DFT results

Formula, Symmetry, System, experiment, Method, Remark, Result
hexagonal CrN3Ta2, P-6m2, under 4 GPa, -, DFT (LDA), doubtful, lattice constant a 2.841 Å; lattice constant c 8.163 Å; density 13.27 g/cm³; mean distance to the nearest neighbour 2.113 Å; mean distance from the Cr site to its 6 nearest neighbours 2.067 Å
Li2Co2Ge2O7, Ama2, -, -, PBE+U, -, lattice constant a 14.22 Å; lattice constant b 9.652 Å; lattice constant c 5.226 Å
monoclinic ordered Ge1.5Si1.5N4, C2, under biaxial strain of -2% in the (100) plane, -, DFT-PBEsol, -, lattice constant a 9.381 Å; lattice constant b 6.505 Å; lattice constant c 6.445 Å; density 4.796 g/cm³; mean distance to the nearest neighbour 1.754 Å; shortest distance from Si to its first shell of neighbours 1.723 Å
VNbO4, I-4m2, -, -, DFT-PBEsol, -, lattice constant a 3.857 Å; lattice constant c 9.643 Å; density 4.812 g/cm³; mean distance to the nearest neighbour 1.969 Å; shortest distance from V to its first shell of neighbours 1.971 Å; longest distance from V to its first shell of neighbours 2.022 Å
orthorhombic CoFeNi4Pt2, Pmmm, -, -, DFT (LDA), -, lattice constant a 3.580 Å; lattice constant b 3.587 Å; lattice constant c 7.151 Å; density 13.38 g/cm³; mean distance to the nearest neighbour 2.528 Å; shortest distance from Co to its first shell of neighbours 2.525 Å
orthorhombic FeNiPdPt, Pmmm, -, -, DFT-PBEsol, -, lattice constant a 3.620 Å; lattice constant b 3.787 Å; lattice constant c 3.807 Å; density 13.24 g/cm³; mean distance to the nearest neighbour 2.619 Å; shortest distance from Pt to its first shell of neighbours 2.619 Å
rhombohedral O6ScY3, R3, -, -, DFT-PBEsol, -, lattice constant a 5.646 Å; lattice constant c 14.69 Å; density 5.009 g/cm³; mean distance to the nearest neighbour 2.157 Å; shortest distance from O to its first shell of neighbours 2.094 Å; longest distance from O to its first shell of neighbours 2.340 Å
orthorhombic Ba2Cu3O7Sc, Pmmm, under 2 GPa, -, DFT-PBEsol, -, lattice constant a 3.708 Å; lattice constant b 3.806 Å; lattice constant c 11.32 Å; density 6.466 g/cm³; mean distance to the nearest neighbour 2.034 Å; shortest distance from Cu to its first shell of neighbours 1.856 Å
monoclinic Se4SnZr, C2/m, -, -, r²SCAN+D3(BJ), -, lattice constant a 13.89 Å; lattice constant b 3.795 Å; lattice constant c 6.689 Å; density 5.575 g/cm³; mean distance to the nearest neighbour 2.691 Å; β of the conventional cell 117.3 °
orthorhombic MoSi6W2, C222, under biaxial strain of -1% in the (001) plane, -, DFT-PBEsol, -, lattice constant a 4.528 Å; lattice constant b 7.851 Å; lattice constant c 6.633 Å; density 8.904 g/cm³; mean distance to the nearest neighbour 2.561 Å; shortest distance from W to its first shell of neighbours 2.575 Å
orthorhombic FeHSe2, Pnnm, -, -, DFT-PBEsol, -, lattice constant a 5.201 Å; lattice constant b 5.796 Å; lattice constant c 3.614 Å; density 6.548 g/cm³; mean distance to the nearest neighbour 1.870 Å; shortest distance from Se to its first shell of neighbours 1.705 Å
trigonal C2SiTi, P3m1, -2.4% [11-20] uniaxial strain, -, DFT-PBEsol, -, lattice constant a 3.183 Å; lattice constant c 15.93 Å; density 3.618 g/cm³; mean distance to the nearest neighbour 1.930 Å; shortest distance from Ti to its first shell of neighbours 1.972 Å; longest distance from Ti to its first shell of neighbours 2.071 Å
cubic La2O6TiZn, Fm-3m, -, -, DFT-PBEsol, -, lattice constant a 7.816 Å; density 6.775 g/cm³; mean distance to the nearest neighbour 2.090 Å
orthorhombic GeSi3Sn2, Imm2, +0.8% [001] uniaxial strain, -, DFT-r2SCAN, -, lattice constant a 4.090 Å; lattice constant b 4.119 Å; lattice constant c 17.84 Å; density 4.358 g/cm³; mean distance to the nearest neighbour 2.484 Å; shortest distance from Ge to its first shell of neighbours 2.447 Å
monoclinic As2Ni, C2/c, +2% [001] uniaxial strain, "unstrained As2Ni (rammelsbergite, Pnnm): density = 7.091 g/cm³ (X-ray density)", DFT-PBEsol, -, lattice constant a 6.562 Å; lattice constant b 5.898 Å; lattice constant c 6.053 Å; density 6.708 g/cm³; mean distance to the nearest neighbour 2.293 Å; shortest distance from As to its first shell of neighbours 2.293 Å
monoclinic BiGeSbTe4, P2/m, under biaxial strain of +3% in the (100) plane, -, DFT-PBE, -, lattice constant a 7.291 Å; lattice constant b 4.477 Å; lattice constant c 14.07 Å; density 6.764 g/cm³; mean distance to the nearest neighbour 2.978 Å; shortest distance from Te to its first shell of neighbours 2.919 Å